B3LYP-D4/C-PCM with no outer waters gives the [HfCl3(OH)3]²⁻ anion in water (octahedral, S = 0) a bond length from Hf to Cl of 2.605 Å and a bond length from Hf to hydroxide of 2.036 Å.